Formula	Case	Functional	Remark	Co 2p3/2 binding energy shift relative to the substrate peak [eV]
clean (0001) surface of cobalt	surface Co atom (bonded to 9 Co, and to As of the adsorbate; 0.1 Å above the adsorbate-free surface's top heavy atom) beside intact adsorbed AsH3, coverage 1.19 per nm²	RPBE ΔSCF on r²SCAN+rVV10 geometries	its lab check passed, but had no case like this; at best metastable, as a reacted form is lower; about the mean of a spin-split line	-0.04